Calculations on Ba2OTe (space group P3m1) with PBEsol+D3 yield a formation energy per atom of -1.78 eV per atom.

With DFT (PBE), we obtain for Zr2NbCN2 (space group P-3m1) a formation energy per atom of -1.25 eV per atom.

With PBE+U, we obtain for Sr4PrMn5O15 (space group C2/m) a formation energy per atom of -2.57 eV per atom.

Calculations on WO3 (space group Im-3) with WC yield a formation energy per atom of -2.19 eV per atom. In experiments on WO3 (P21/c), the formation enthalpy is -842.91 kJ/mol (single crystal, 298.15 K, bomb calorimetry).

With DFT (PBEsol), we obtain for InLi7O4 (space group C2/m) a formation energy per atom of -1.42 eV per atom.

Calculations on GeS (space group Cmcm) with DFT-LDA yield a formation energy per atom of -0.34 eV per atom. When GeS (Pnma) is measured, the formation enthalpy is -69 kJ/mol (298 K).

Calculations on TiGeO4 (space group P-4m2) with r2SCAN meta-GGA (remark: doubtful: it includes the strain energy of another functional's geometry) yield a formation energy per atom of -2.40 eV per atom.

Calculations on Li2MgPb (space group Fm-3m) with DFT (PBE) yield a formation energy per atom of -0.27 eV per atom.

With rev-vdW-DF2, we obtain for Zr3S2Se2Te2 (space group C2/m) a formation energy per atom of -1.31 eV per atom.

With SevenNet-0 (machine-learned potential), we obtain for ordered Zr0.5Ti0.5O2 (space group P-4m2) a formation energy per atom of -3.09 eV per atom. In the lab, ZrTiO4 (Pbcn) shows a formation enthalpy of -2024.1 kJ/mol (298 K).

Calculations on BaMgCd4Sb4 (space group P2/m) with PET-OMat-S (machine-learned potential) yield a formation energy per atom of -0.30 eV per atom.

Calculations on Ba2OBr2 (space group Cmmm) with PBE+D3(BJ) (remark: doubtful: it includes the strain energy of another functional's geometry) yield a formation energy per atom of -2.46 eV per atom.

With DFT (PBE), we obtain for GeWO5 (space group I4mm) a formation energy per atom of -1.70 eV per atom.

Calculations on ordered K0.5Na0.5F (space group R-3m) with SevenNet-0+D3(BJ) (machine-learned potential) yield a formation energy per atom of -2.77 eV per atom.

Calculations on WC-type MoN (space group P-6m2) with DFT-LDA yield a formation energy per atom of -0.99 eV per atom. Experimentally, MoN (phase not stated) has a formation enthalpy of -17 kcal/mol, or -0.369 eV/atom.

Calculations on YScIn2N4 (space group R-3m) with PET-OMAD-S+D3(BJ) (machine-learned potential) yield a formation energy per atom of -1.02 eV per atom.

With DFT (PBE), we obtain for La4InSnSi4 (space group P4/m) a formation energy per atom of -0.69 eV per atom.

Calculations on Ta2Mo4Co7 (space group R3m) with MACE-MPA-0 (machine-learned potential) yield a formation energy per atom of -0.13 eV per atom.

With r2SCAN+rVV10, we obtain for ordered As2S1.5Te1.5 (space group C2/m) a formation energy per atom of -0.01 eV per atom.

With DFT (PBE), we obtain for HfNb3Si4 (space group Pm) a formation energy per atom of -0.62 eV per atom.

With DFT (PBE), we obtain for ordered MnSe0.5Te0.5 (space group R3m) (FM) (remark: doubtful: it includes the strain energy of another functional's geometry) a formation energy per atom of -0.18 eV per atom.

Calculations on ScSn2 (space group I4_1/amd) with PET-OMat-S (machine-learned potential) yield a formation energy per atom of -0.48 eV per atom.

Calculations on ordered AlP0.5Sb0.5 (space group P3m1) with r2SCAN meta-GGA yield a formation energy per atom of -0.40 eV per atom.

With r2SCAN meta-GGA, we obtain for Sr3Si2Sb4 (space group C2/c) a formation energy per atom of -0.75 eV per atom.

Calculations on Cd3BiAs (space group Cmme) with DFT (PBEsol) yield a formation energy per atom of 0.14 eV per atom.

With PET-OMAD-S (machine-learned potential), we obtain for ordered Zr0.5Ti0.5Si (space group Pmc2_1) a formation energy per atom of -0.91 eV per atom.

With DFT-LDA, we obtain for HfSiO4 (space group P-4m2) (remark: doubtful: it includes the strain energy of another functional's geometry) a formation energy per atom of -3.05 eV per atom. As measured, HfSiO4 (hafnon (zircon structure), I41/amd) has a formation enthalpy of -2050.6 kJ/mol, or -3.5422 eV/atom (298 K, drop solution calorimetry).

With MACE-MPA-0 (machine-learned potential), we obtain for ZrPtS2Se2 (space group C2/m) (remark: doubtful: it includes the strain energy of another functional's geometry) a formation energy per atom of -0.78 eV per atom.

Calculations on ordered AlP0.25As0.5Sb0.25 (space group Cm) with optB86b-vdW (remark: doubtful: it includes the strain energy of another functional's geometry) yield a formation energy per atom of -0.41 eV per atom.

Calculations on CuMn4FeS8 (space group F-43m) with DFT (PBEsol) yield a formation energy per atom of -0.61 eV per atom.

Calculations on B4N3Sb (space group Pmm2) with PBE+D3(BJ) yield a formation energy per atom of 0.12 eV per atom.

With SCAN, we obtain for FePd3Cu3Al (space group P-4m2) (remark: doubtful: it includes the strain energy of another functional's geometry) a formation energy per atom of -0.32 eV per atom.